First-principles data

Ni$_{2}$Co$_{2}$Fe (R$\bar{3}$m)
functional: r²SCAN
compression modulus: 212 GPa